polar o-Hf0.5Zr0.5O2 with 3.12% of the cations replaced by Sr and 1.56% of the O sites left vacant as compensation ((001) film at 0% biaxial strain, one quasi-random Zr16Hf15SrO63 cell, uniform polarization reversal through the tetragonal structure) was studied in DFT (r2SCAN) (remark: not checked against measurements), where its ferroelectric switching barrier equals 57.5 meV per formula unit, its reaction energy of polarization switching, E_final − E_initial, without dopant rearrangement equals 27.7 meV per formula unit and its ferroelectric polarization Ps along c, half of the total reversal 2P_s equals 46.8 μC cm⁻².